Calculated properties

Task: estimate the CCSD(T)//ωB97X-D3(BJ) result for the gas-phase dissociative ionization e⁻ + Sb(SMe)3 → Sb(SMe)2 + SMe⁺ (rearranged) + 2 e⁻ (remark: not checked against measurements).
Answer: thermochemical threshold at 0 K 10.32 eV

Task: estimate the ωB97M-V//ωB97X-D3(BJ) result for the gas-phase dissociative ionization e⁻ + YCl2(NMe2) → YCl2⁺ + NMe2 + 2 e⁻ (remark: not checked against measurements).
Answer: thermochemical threshold at 0 K 10.37 eV

Q: What does ωB97M-V//ωB97X-D3(BJ) give for the gas-phase dissociative ionization e⁻ + GeF(hmds) → GeF⁺ + hmds + 2 e⁻ (hmds: bis(trimethylsilyl)amido) (remark: not checked against measurements)?
A: The thermochemical threshold at 0 K is 11.46 eV.

Q: What does B2GP-PLYP-D3(BJ)//ωB97X-D3(BJ) give for the gas-phase dissociative electron attachment e⁻ + AlMe2(hmds) → AlMe(hmds) + CH3⁻ (hmds: bis(trimethylsilyl)amido) (remark: not checked against measurements)?
A: The thermochemical threshold at 0 K is 3.58 eV.

Q: What does CCSD(T)//ωB97X-D3(BJ) give for the gas-phase ion-pair formation e⁻ + InMe2(SiMe3) → InMe2⁻ + SiMe3⁺ + e⁻ (remark: not checked against measurements)?
A: The thermochemical threshold at 0 K is 7.62 eV.

Q: What does r2SCAN-D4//ωB97X-D3(BJ) give for the gas-phase dissociative ionization e⁻ + TeH(NHtBu) → Te(NHtBu) + H⁺ + 2 e⁻ (remark: not checked against measurements)?
A: The thermochemical threshold at 0 K is 16.06 eV.

Q: What does B2GP-PLYP-D3(BJ)//ωB97X-D3(BJ) give for fragmentation of the vapor-phase tetrahydrofuran complex MoO2Cl2(C4H8O) on electron capture into O⁻ and MoOCl2(C4H8O) (thf: tetrahydrofuran) (remark: not checked against measurements; a ground state's spin is unsure)?
A: The thermochemical threshold at 0 K is 4.60 eV.

Task: estimate the B2GP-PLYP-D3(BJ)//ωB97X-D3(BJ) result for the gas-phase dissociative ionization e⁻ + Cu(nacnac)(N2) → Cu(nacnac)⁺ + N2 + 2 e⁻ (nacnac: N,N'-dimethyl-2,4-pentanediiminato) (remark: not checked against measurements; spin-contaminated).
Answer: thermochemical threshold at 0 K 7.50 eV

Task: estimate the PBE0-D3(BJ)//ωB97X-D3(BJ) result for the gas-phase dissociative electron attachment e⁻ + LaCp2Br → LaCpBr + Cp⁻ (remark: not checked against measurements).
Answer: thermochemical threshold at 0 K 2.55 eV

Task: estimate the CCSD(T)//ωB97X-D3(BJ) result for the electron-induced ion-pair dissociation of gaseous Pt(CO)3(NH3) into NH3⁺ and Pt(CO)3⁻ (remark: not checked against measurements).
Answer: thermochemical threshold at 0 K 9.10 eV

Q: What does PBE0-D3(BJ)//ωB97X-D3(BJ) give for the gas-phase ion-pair formation e⁻ + Cr(C2Me2)(CO)4 → Cr(C2Me2)(CO)3⁻ + CO⁺ + e⁻ (C2Me2: 2-butyne) (remark: not checked against measurements)?
A: The thermochemical threshold at 0 K is 13.99 eV.

Q: What does r2SCAN-D4//ωB97X-D3(BJ) give for the gas-phase ion-pair formation e⁻ + InMe(NMe2) → InMe⁻ + NMe2⁺ (rearranged) + e⁻ (remark: not checked against measurements)?
A: The thermochemical threshold at 0 K is 6.75 eV.